First-principles data

At the PET-OMAD-S (machine-learned potential) level, trigonal GaAl<sub>3</sub>SbAs<sub>3</sub> (P3m1) shows a formation energy of -0.29 eV/atom.
According to MACE-MPA-0 (machine-learned potential), Ru2PtAl4 (R-3m) has a formation energy of -0.68 eV/atom.
At the SCAN level, monoclinic Cs<sub>2</sub>KInCl<sub>4</sub> (Cm) (remark: doubtful: it includes the strain energy of another functional's geometry) shows a formation energy of -1.92 eV/atom.
At the GGA-PBEsol level, monoclinic Sc<sub>8</sub>MnCu<sub>2</sub> (C2/m) shows a formation energy of -0.10 eV/atom.
At the GGA-PBEsol level, Na2PbI4 (Imma) shows a formation energy of -1.11 eV/atom.
According to r2SCAN+rVV10, rhombohedral Y<sub>3</sub>Co<sub>7</sub>Cu<sub>2</sub> (R-3m) (remark: doubtful: it includes the strain energy of another functional's geometry) has a formation energy of -0.13 eV/atom.
According to r²SCAN, orthorhombic Cd<sub>2</sub>SnGeAs<sub>4</sub> (Aem2) has a formation energy of -0.14 eV/atom.
At the PET-OMat-S (machine-learned potential) level, orthorhombic Co<sub>6</sub>Ag<sub>2</sub>FeNi (Amm2) shows a formation energy of 0.15 eV/atom.
According to MACE-MPA-0 (machine-learned potential), trigonal TaMoCo (P3m1) has a formation energy of 0.26 eV/atom.
At the GGA-PBEsol level, Pb3STe2 (Immm) shows a formation energy of -0.40 eV/atom.
According to r²SCAN, trigonal In<sub>3</sub>Ga<sub>3</sub>N<sub>2</sub>As<sub>4</sub> (P3m1) has a formation energy of -0.22 eV/atom.
At the GGA-PBEsol level, Y6AgIn5 (Cmmm) shows a formation energy of -0.53 eV/atom.
According to SevenNet-l3i5 (machine-learned potential), Co3Si2 (R-3m) has a formation energy of -0.42 eV/atom.
At the optPBE-vdW level, Sc2Hf2CoIrCu2 (P-4m2, #115) (remark: doubtful: it includes the strain energy of another functional's geometry) shows a formation energy of -0.49 eV/atom.
According to SevenNet-l3i5 (machine-learned potential), monoclinic Al<sub>2</sub>Cr<sub>2</sub>C<sub>3</sub> (C2/m) has a formation energy of 0.06 eV/atom.
At the r²SCAN level, tetragonal CdSn<sub>3</sub>O<sub>4</sub> (I4mm) (remark: doubtful: it includes the strain energy of another functional's geometry) shows a formation energy of -1.26 eV/atom.